{"formula": "cubic Co3InN", "sg": "#221", "case": "V_N×, nitrogen chemical potential at its upper limit", "xc": "r2SCAN meta-GGA", "defect formation enthalpy ΔH_f [eV]": 1.18}
{"formula": "TmIr", "sg": "Pm-3m", "xc": "r2SCAN meta-GGA", "remark": "4f moments left out; the magnetic order is undecided", "magnetic moment [μB/atom]": 0.00}
{"formula": "tetragonal CuAlGeSe4", "sg": "#82", "xc": "the study of doping limits (r2SCAN, against HSE06's band edges)", "CBM energy minus n-type Fermi-level pinning energy [eV]": 0.72, "p-type Fermi level limit above E_v [eV]": 0.38}
{"formula": "KLiO", "sg": "P4/nmm", "xc": "r2SCAN+rVV10", "volume [Å³ per atom]": 12.7}